Calculated properties

PET-OMAD-S+D3(BJ) (machine-learned potential) gives monoclinic zirconium tetraiodide (ZrI₄) (P2/c) an atomic volume of 35.3 Å^3/atom.
DFT-PBEsol predicts that tetragonal ordered In₀.₅Sc₀.₅N (P4/mmm) has a C33 of 310.9 GPa, a C44 of 129.2 GPa, a polycrystalline Poisson's ratio ν (Hill average) of 0.242, a longitudinal sound velocity vl (polycrystalline) of 7.378 km s⁻¹, a transverse sound velocity vt of the polycrystalline aggregate of 4.302 km s⁻¹ and a Debye temperature from elastic constants of 621.5 K.
DFT-PBEsol gives anhydrite (calcium sulfate) ((001) plane strained biaxially by -2.4%, remaining dimensions unchanged) a ⟨dNN⟩ of 1.623 Å, a smallest first-neighbour distance of calcium of 2.339 Å and a distance from Ca to its farthest first-shell neighbor of 2.452 Å.
PET-OMat-S (machine-learned potential) predicts that orthorhombic WNbCN (Pmm2) (biaxial ε∥ = -3%, (010) plane) has an atomic volume of 10.5 Å^3/atom.
rigid-ion Morse (force field) gives ZnGe2O5 (P-1) (remark: without LO-TO splitting) a top zone-centre optical mode of 920 cm⁻¹.
DFT-r2SCAN predicts that a two-dimensional crystal of W₂HfS₃Se₃ (remark: doubtful) has an ionization potential of 5.86 eV.
PBE+D3(BJ) gives trigonal GaIn₂SeS₃ (P3m1) (pressurized to 6 GPa) a volumetric strain of -10.88 %.
DFT-PBEsol predicts that rhombohedral Al₃InP₂Sb₂ (R3m) has an effective mass of electrons of 0.10 m₀.
DFT-PBE gives rhombohedral ordered TiS₁.₇₅Se₀.₂₅ (R3m) a lowest optical phonon frequency at Γ (imaginary shown as negative) of 38.42 cm⁻¹.
SevenNet-0 (machine-learned potential) gives trigonal Ta₃Ti₃C₄Si₂ (P3m1) (biaxial ε∥ = +1.5%, (101̄0) plane) an atomic volume of 12.8 Å^3/atom.
PBE+U gives monoclinic CrNaSi₃O₈ (Pc) a maximum local spin moment of 2.880 μ_B.
In experiments on BaTiO3 (tetragonal, P4mm), the band gap is 3.3 eV. DFT-PBEsol predicts that orthorhombic barium titanate (BaTiO₃) (C222₁) has a calculated electronic band gap of 1.98 eV.